Simulation summary

1. 4H-SiC in P63mc, nearest-neighbor B_C–P_C pair, 4H polytype, charge +1, spin 1/2, on the quasi-cubic site of C and the quasi-cubic site of C, about C1 symmetry, nucleus: Si with 3 C at 1.87 to 1.88 Å and 1 B at 2.01 Å, 2.01 Å from the atom with the most spin: HSE06 (remark: the isotropic part lacks core polarization) isotropic ²⁹Si hyperfine coupling a -38.3 MHz, axial ²⁹Si hyperfine coupling b (A∥ = a + 2b) -23.4 MHz